Calculated properties

r²SCAN+U run on RbGaUBr6 (space group #163) finished: sizes of spin moments (with spin-orbit coupling, U) = 1.86 μB, net spin moment (with spin-orbit coupling) = 1.90 μB per formula unit
r²SCAN+U run on YUF6 (space group Fm-3m) finished: sizes of spin moments (with spin-orbit coupling, U) = 2.40 μB, net spin moment (with spin-orbit coupling) = 2.91 μB per formula unit
DFT-r2SCAN run on Rb2UPuO6 (space group Fm-3m) finished: sizes of spin moments (with spin-orbit coupling, Pu) = 3.36 μB, net spin moment (with spin-orbit coupling) = 3.82 μB per formula unit
r²SCAN+rVV10 run on SrYBi (space group I4/mmm) finished: sizes of spin moments (with spin-orbit coupling, Y) = 0.41 μB, net spin moment (with spin-orbit coupling) = 0.75 μB per formula unit
r²SCAN+rVV10 run on RbKPaBr6 (space group P-31c) finished: sizes of spin moments (with spin-orbit coupling, Pa) = 0.90 μB, net spin moment (with spin-orbit coupling) = 0.94 μB per formula unit
r²SCAN+rVV10 run on KPuH2Br8 (space group #2) finished: sizes of spin moments (with spin-orbit coupling, Pu) = 3.24 μB
DFT-r2SCAN run on Ti6VBi (space group #38) finished: sizes of spin moments (with spin-orbit coupling, V) = 1.96 μB
DFT-r2SCAN run on CoPt9Al2 (space group #123) finished: sizes of spin moments (with spin-orbit coupling, Co) = 2.40 μB, net spin moment (with spin-orbit coupling) = 3.46 μB per formula unit
DFT-r2SCAN run on FrTcF6 (space group #166) finished: sizes of spin moments (with spin-orbit coupling, Tc) = 1.09 μB, net spin moment (with spin-orbit coupling) = 1.99 μB per formula unit
r²SCAN+U run on FeAuO4 (space group I41md) finished: sizes of spin moments (with spin-orbit coupling, Fe) = 3.87 μB
DFT-r2SCAN run on Mn3Pt5 (space group Cmmm) finished: sizes of spin moments (with spin-orbit coupling, Mn) = 4.02 μB, net spin moment (with spin-orbit coupling) = 4.23 μB per formula unit
r²SCAN+rVV10 run on UO2I (space group Cmcm) finished: sizes of spin moments (with spin-orbit coupling, U) = 0.79 μB